| Crystal | Space group | System | Method | Remark | Result | lab value |
|---|---|---|---|---|---|---|
| rutile (TiO<sub>2</sub>) | - | ε = +2% along [100], all other strain components zero | PBE | - | calculated E<sub>gap</sub> 1.90 eV | unstrained TiO2 (rutile, P42/mnm): band gap = 3.05 eV (298 K) |
| Ti<sub>3</sub>Se<sub>2</sub>Te<sub>4</sub> | P3m1, No. 156 | - | vdW-DF | doubtful: it includes the strain energy of another functional's geometry | ΔE<sub>f</sub> -0.82 eV per atom | - |
| Hf3ZrO8 | Amm2 | -0.8% biaxial strain in the (100) plane | optB86b-vdW | - | calculated E<sub>g</sub> (direct) 4.486 eV | - |
| GeSSe | Pc, No. 7 | - | TPSS | doubtful: it includes the strain energy of another functional's geometry | ΔE<sub>f</sub> -0.31 eV per atom | - |
| ZnO | P42/mnm | - | PBE+D3(BJ) | - | calculated E<sub>gap</sub> 0.90 eV | ZnO (hexagonal, P63mc): band gap = 3.3 eV |
| hcp Ru | P63/mmc | - | PBE | - | bulk modulus 318 GPa | bulk modulus = 316 GPa |
| Al<sub>2</sub>SbBr | Cm, No. 8 | - | HSE06@PBE | - | calculated E<sub>gap</sub> 0.53 eV | - |
| Y<sub>4</sub>AgHg<sub>2</sub>In | R-3m, No. 166 | - | r²SCAN+D3(BJ)-ATM | - | mean density of states in a window of roughly ±0.2 eV centred on E<sub>F</sub> 0.747 states/eV per atom | - |
| InGaNAs | Pmm2, No. 25 | - | MACE-MPA-0 (machine-learned potential) | doubtful: it relaxed to a cell whose proportions differ from the given one's by over 8%; without LO-TO splitting | ω<sub>max</sub>(Γ) 419 cm⁻¹ | - |
| Si<sub>2</sub>CN<sub>4</sub> | Aea2, No. 41 | +2.4% (001) biaxial strain, out-of-plane dimension fixed | GFN1-xTB (tight binding) | - | E(ε) − E(0) 19.10 meV per atom; average in-plane stress (tensile positive) 8.506 GPa | - |
| In<sub>3</sub>P<sub>2</sub>As | P3m1, No. 156 | +1.5% (0001) biaxial strain, out-of-plane dimension fixed | PET-OMat-S+D3(BJ) (machine-learned potential) | - | lowest zone-centre optic mode frequency (negative when imaginary) 41.71 cm⁻¹ | - |
| 3R-WS2 | R3m | -1% uniaxial strain along [0001] | r²SCAN+D3(BJ) | - | average electron effective mass 0.55 m_e | - |
| ordered In<sub>0.5</sub>Al<sub>0.5</sub>N | P3m1, No. 156 | - | revPBE | - | calculated E<sub>gap</sub> 0.71 eV | In0.5Al0.5N (alloy, wurtzite, P63mc): optical gap = 2.56 eV (film, sputtered on sapphire, degenerate n-type 10^20-10^21 cm-3, Burstein-Moss shifted) |
| Ca<sub>2</sub>TiSnO<sub>6</sub> | P4/mmm, No. 123 | at p = 3 GPa | PBEsol | doubtful | hole conductivity effective mass (directional harmonic mean) 1.139 m_e | - |
| ordered Hg<sub>0.2</sub>Zn<sub>0.8</sub>S | R3m, No. 160 | - | SevenNet-0 (machine-learned potential) | - | single-crystal elastic constant C44 21.80 GPa | - |
| cubic perovskite KZnF<sub>3</sub> | - | - | GW (G0W0@PBE) | - | calculated E<sub>g</sub> (direct) 8.403 eV | - |
| CsCl-type RbCl | - | +1% (111) biaxial strain | r2SCAN | - | calculated E<sub>g</sub> (direct) 5.444 eV | unstrained RbCl (Fm-3m): band gap = 8.29 eV |
| Ge<sub>2</sub>Si | I-4m2, No. 119 | +1% (110) biaxial strain | Tersoff (force field) | - | lowest zone-centre optic mode frequency (negative when imaginary) 135.8 cm⁻¹ | - |
| ZnSe | Fm-3m | - | rSCAN | - | mean density of states in a window of roughly ±0.2 eV centred on E<sub>F</sub> 0.180 states/eV per atom; Fermi-surface average of v<sub>F</sub> 4.770 10⁵ m/s | - |
| Co2AuGe2 | Pmma | - | PBE | - | average volume per atom 14.5 Å3/atom | - |
| CdNiO<sub>2</sub> | R-3m, No. 166 | +2.4% (0001) biaxial strain | r2SCAN | - | maximum spin magnetic moment on a single atom 1.642 μ_B | - |
| ordered Ge<sub>0.5</sub>Si<sub>2.5</sub>N<sub>4</sub> | Pm, No. 6 | ε = +3% along [010], all other strain components zero | GFN1-xTB (tight binding) | without LO-TO splitting | ω<sub>max</sub>(Γ) 830 cm⁻¹ | - |
| VO | I4/mmm | at 2 GPa | RPBE | - | magnetization M 0.00 μB per atom | - |
| CoAu<sub>2</sub>Cu | C2/m, No. 12 | at p = 12 GPa | PBE | - | magnetization M 0.42 μB per atom | - |
| WTa<sub>3</sub>O<sub>8</sub> | Cmmm, No. 65 | +3% (001) biaxial strain | PBE | - | largest Ta–ligand distance in the first coordination shell 2.113 Å; strain component in the direction normal to (001) -2.073 % | - |
| InPb | Pm-3m, No. 221 | - | PBEsol | without LO-TO splitting | ω<sub>max</sub>(Γ) 79 cm⁻¹ | - |
| HgBiS2 | P3m1 | - | vdW-DF-cx | - | mean density of states in a window of roughly ±0.2 eV centred on E<sub>F</sub> 0.421 states/eV per atom; Fermi-surface average of v<sub>F</sub> 4.303 10⁵ m/s | - |
| body-centered cubic Sn | - | - | LDA | doubtful: it includes the strain energy of another functional's geometry | ΔE relative to Pm-3m 22.86 meV per atom | - |
| ReO3 | P6322 | +1.5% biaxial strain in the (0001) plane | MACE-MPA-0 (machine-learned potential) | - | lowest zone-centre optic mode frequency (negative when imaginary) 174.0 cm⁻¹ | - |
| Cu2Co2AsSb | P4mm | +0.75% uniaxial strain along [110] | PBE | - | magnetization M 0.09 μB per atom | - |
| Li<sub>8</sub>Eu<sub>2</sub>Nd<sub>5</sub>Si<sub>10</sub> | Cmmm, No. 65 | - | PBE+U | - | average volume per atom 20.3 Å3/atom | - |
| Mg2SSe | P3m1 | - | HSE06@PBE | - | calculated E<sub>g</sub> (direct) 3.671 eV | - |